According to PBEsol ΔSCF on r²SCAN+rVV10 geometries, a surface W atom (bonded to 10 W, and to Al of the adsorbate; level with the adsorbate-free surface's top heavy atom) beside intact adsorbed AlMe2Cl on bare W(110) surface (adsorbed at an areal density of 0.88/nm²) (remark: its lab check passed, but had no case like this; at best metastable, as a reacted form is lower) has a W 4f7/2 BE (vs. E$_F$, one-point calibration to experiment) of 31.06 eV and a W 4f7/2 CLS relative to the substrate component of -0.33 eV.